DFT results

compound & symmetry & case & method & result \\
\hline
Cs$_2$P$_3$(1 1 1) surface & Fmmm & top layer Cs, then P, Cs and P, from the bulk band edges & r²SCAN+rVV10 & IP 2.52 eV \\
C$_{12}$H$_8$Hg$_2$I$_4$N$_6$(1 0 0) surface & P$\bar{1}$ & top layer I, then H, CH, CH, C, N and Hg & r²SCAN+rVV10 & mean of the two principal surface stresses (tension positive) 0.0 N/m \\
SnF4 & I4/mmm & F vacancy, site 4e at 0 0 0.25 & r²SCAN+rVV10 with HSE06 band edges & emission FWHM at room temperature for hole capture in charge state 0 0.78 eV \\
rock salt yttrium monobismuthide & - & neutral Y monovacancy (V$_\text{Y}$), under yttrium-rich conditions & r²SCAN+rVV10 & formation enthalpy 4.35 eV \\
SbS$_2$ & C2/m & Sb monovacancy (V$_\text{Sb}$), atomic position 4i: 0.12, 0, 0.41 & hybrid DFT (HSE06) & (+/-) charge transition level above the VBM 0.67 eV; (+/-) charge transition level below the CBM 1.05 eV \\
ScCuBaS$_3$(1 0 0) surface & Cmcm & top layer ScCuBaS3, then ScCuBaS3, from the bulk band edges & hybrid DFT (HSE06) & IP 4.52 eV \\
CdBrCl & R3m & - & r²SCAN+rVV10 & E$_{exfol}$ 12.3 meV Å⁻²; exfoliation energy 54 meV/atom; vacuum level shift ΔE$_{vac}$ across the layer 0.13 eV; layer height h from lowest to highest nucleus 3.01 Å; layer strain upon isolation from the bulk -0.2 % \\
Mg3MnH7(11-20) surface & P63/mmc, no. 194 & terminated by a half-occupied layer of H, with Mg3MnH3 beneath, from the bulk band edges & hybrid DFT (HSE06) & electron affinity χ 1.74 eV \\